DFT results

zinc-blende SiC, complex formed by a boron dopant on a carbon site and a boron dopant on a carbon site, 3C polytype, charge +1, spin 1/2, about Cs symmetry, nucleus: Si with 3 C at 1.88 to 1.89 Å and 1 B at 1.94 Å, 1.94 Å from the atom with the most spin, mean of 2 alike; DD-PBE0 on HSE06 geometries (remark: probably depends on the cell's size; the isotropic part lacks core polarization); A_iso(²⁹Si): 8.46 MHz; anisotropic HF interaction constant b for ²⁹Si (defined by A∥ = a + 2b): -0.38 MHz
Si, complex formed by a substitutional selenium atom and a substitutional arsenic atom, charge 0, spin 1/2, about C3v symmetry, nucleus: Si with 4 Si at 2.36 Å, 4.46 Å from the atom with the most spin, mean of 3 alike; r²SCAN on HSE06 geometries (remark: probably depends on the cell's size; the isotropic part lacks core polarization); A_iso(²⁹Si): -12.9 MHz; anisotropic HF interaction constant b for ²⁹Si (defined by A∥ = a + 2b): 0.09 MHz
zinc-blende Si0.5Ge0.5, zinc dopant on a silicon site, an ordered alloy, charge 0, spin 1, about C3v symmetry, nucleus: Si with 4 Ge at 2.37 to 2.41 Å, 2.37 Å from the atom with the most spin, mean of 3 alike; HSE06 (remark: probably depends on the cell's size; the isotropic part lacks core polarization); A_iso(²⁹Si): 3.22 MHz; anisotropic HF interaction constant b for ²⁹Si (defined by A∥ = a + 2b): -0.69 MHz
quartz (SiO2) (space group P3221), mercury dopant on a silicon site, charge +1, spin 3/2, about C1 symmetry, nucleus: Si with 4 O at 1.59 to 1.67 Å, 1.67 Å from the atom with the most spin; HSE06 (remark: a lower, rearranged state exists; the ground state is unsure; the isotropic part lacks core polarization); A_iso(²⁹Si): 13.2 MHz; anisotropic HF interaction constant b for ²⁹Si (defined by A∥ = a + 2b): -0.36 MHz
beta-Si3N4 (space group P63/m), Os on Si's site, charge -1, spin 1/2, about Cs symmetry, nucleus: Si with 4 N at 1.67 to 1.78 Å, 2.71 Å from the atom with the most spin; r²SCAN on HSE06 geometries (remark: the isotropic part lacks core polarization); A_iso(²⁹Si): -3.33 MHz; anisotropic HF interaction constant b for ²⁹Si (defined by A∥ = a + 2b): -1.49 MHz